Computed values

* the gas-phase ion-pair formation e⁻ + Ge(O)H → GeH⁺ + O⁻ + e⁻: CCSD(T)//ωB97X-D3(BJ) (remark: not checked against measurements) thermochemical threshold at 0 K 10.95 eV